Simulation summary

Compound  Space group  Theory  Result
Ti3MnFe4Co4AlSi3  R3m  r2SCAN meta-GGA  shear modulus 138 GPa; Young's modulus 344 GPa
NiCoIr2O6  Pmn2_1  r2SCAN+U  largest atomic moment 2.59 μB; magnetisation 0.00 T; size of the spin polarisation at Fermi level 0.00 %; lead of parallel spins over the best other order -61.3 meV per magnetic atom